Simulation summary

r2SCAN+rVV10 with HSE06 band edges run on hexagonal MgB2(10-10) contact to hexagonal InN(0001)A (remark: this method failed a lab check: a barrier's change between two metals on one substrate) finished: electron barrier = -0.646 eV, hole barrier = 1.33 eV